{"compound": "clean Si(001)-2×1 with +1.5% in-plane biaxial strain", "system": "reaction Al (adatom) + Si (top layer) → Al (top layer) + Si (adatom) (incorporation of an adatom), 2.44 nm² cell", "method": "RPBE//r2SCAN+rVV10", "remark": "not checked against measurements; includes a change in the dimers' buckling and spins", "energy change on incorporation (negative if favorable) [eV]": 0.14}
{"compound": "clean InN(11-20)", "system": "reaction Sc (adatom) + In (top layer) → Sc (top layer) + In (adatom) (incorporation of an adatom), 1.40 nm² cell", "method": "HSE06-D3(BJ)//r2SCAN+rVV10", "remark": "not checked against measurements", "energy change on incorporation (negative if favorable) [eV]": -3.63}
{"compound": "adsorbate-free InN(11-20)", "system": "reaction Zn (adatom) + In (top layer) → Zn (top layer) + In (adatom) (incorporation of an adatom), 1.40 nm² cell", "method": "rev-vdW-DF2//r2SCAN+rVV10", "remark": "not checked against measurements", "energy change on incorporation (negative if favorable) [eV]": -0.46}
{"compound": "bare silicon (001) wafer surface, 2×1 reconstructed", "system": "reaction Te (adatom) + Si (top layer) → Te (top layer) + Si (adatom) (incorporation of an adatom), 2.36 nm² cell", "method": "HSE06-D3(BJ)//r2SCAN+rVV10", "remark": "not checked against measurements", "energy change on incorporation (negative if favorable) [eV]": 0.40}
{"compound": "adsorbate-free Ge-terminated Si(001) surface with 2×1 periodicity", "system": "reaction Al (adatom) + Ge (top layer) → Al (top layer) + Ge (adatom) (incorporation of an adatom), 2.36 nm² cell", "method": "RPBE//r2SCAN+rVV10", "remark": "not checked against measurements; includes a rearrangement of the surface", "energy change on incorporation (negative if favorable) [eV]": -0.04}
{"compound": "clean Si(001)-2×1, strained by +3.0% in its plane", "system": "reaction As (adatom) + Si (top layer) → As (top layer) + Si (adatom) (incorporation of an adatom), 2.51 nm² cell", "method": "r2SCAN+rVV10", "remark": "not checked against measurements; a bare dimer is flat rather than buckled in some state; on this stretched face a flat dimer may be lower", "energy change on incorporation (negative if favorable) [eV]": -0.33}
{"compound": "clean GaN(10-10)", "system": "reaction Sc (adatom) + Ga (top layer) → Sc (top layer) + Ga (adatom) (incorporation of an adatom), 1.32 nm² cell", "method": "rev-vdW-DF2//r2SCAN+rVV10", "remark": "not checked against measurements", "energy change on incorporation (negative if favorable) [eV]": -1.63}
{"compound": "clean Si(001)-2×1, strained by −3.0% in its plane", "system": "reaction Sb (adatom) + Si (top layer) → Sb (top layer) + Si (adatom) (incorporation of an adatom), 2.22 nm² cell", "method": "rev-vdW-DF2//r2SCAN+rVV10", "remark": "not checked against measurements", "incorporation energy (negative if favourable) [eV]": -0.27}
{"compound": "adsorbate-free Sb-terminated Si(001) surface with 2×1 periodicity", "system": "reaction As (adatom) + Sb (top layer) → As (top layer) + Sb (adatom) (incorporation of an adatom), 2.36 nm² cell", "method": "rev-vdW-DF2//r2SCAN+rVV10", "remark": "not checked against measurements", "energy change on incorporation (negative if favorable) [eV]": -0.48}
{"compound": "clean Si(001)-2×1, with its top layer of Ge", "system": "reaction Te (adatom) + Ge (top layer) → Te (top layer) + Ge (adatom) (incorporation of an adatom), 2.36 nm² cell", "method": "rev-vdW-DF2//r2SCAN+rVV10", "remark": "not checked against measurements; includes a rearrangement of the surface", "incorporation energy (negative if favourable) [eV]": -0.51}
{"compound": "clean Si(001)-2×1 with +3.0% in-plane biaxial strain", "system": "reaction In (adatom) + Si (top layer) → In (top layer) + Si (adatom) (incorporation of an adatom), 2.51 nm² cell", "method": "r2SCAN+rVV10", "remark": "not checked against measurements; a bare dimer is flat rather than buckled in some state; on this stretched face a flat dimer may be lower", "energy change on incorporation (negative if favorable) [eV]": 0.31}
{"compound": "adsorbate-free AlN(11-20)", "system": "reaction Zn (adatom) + Al (top layer) → Zn (top layer) + Al (adatom) (incorporation of an adatom), 1.07 nm² cell", "method": "ωB97M-V//r2SCAN+rVV10", "remark": "not checked against measurements", "energy change on incorporation (negative if favorable) [eV]": 1.87}
{"compound": "adsorbate-free GaN(10-10)", "system": "reaction Si (adatom) + Ga (top layer) → Si (top layer) + Ga (adatom) (incorporation of an adatom), 1.32 nm² cell", "method": "r2SCAN+rVV10", "remark": "not checked against measurements", "energy change on incorporation (negative if favorable) [eV]": -1.49}
{"compound": "bare germanium (001) wafer surface, 2×1 reconstructed", "system": "reaction Sb (adatom) + Ge (top layer) → Sb (top layer) + Ge (adatom) (incorporation of an adatom), 2.56 nm² cell", "method": "RPBE//r2SCAN+rVV10", "remark": "not checked against measurements", "energy change on incorporation (negative if favorable) [eV]": -0.31}
{"compound": "bare silicon (001) wafer surface, 2×1 reconstructed", "system": "reaction S (adatom) + Si (top layer) → S (top layer) + Si (adatom) (incorporation of an adatom), 2.36 nm² cell", "method": "rev-vdW-DF2//r2SCAN+rVV10", "remark": "not checked against measurements", "energy change on incorporation (negative if favorable) [eV]": 0.42}
{"compound": "clean Si(001)-2×1 with −3.0% in-plane biaxial strain", "system": "reaction P (adatom) + Si (top layer) → P (top layer) + Si (adatom) (incorporation of an adatom), 2.22 nm² cell", "method": "RPBE//r2SCAN+rVV10", "remark": "not checked against measurements", "energy change on incorporation (negative if favorable) [eV]": -0.43}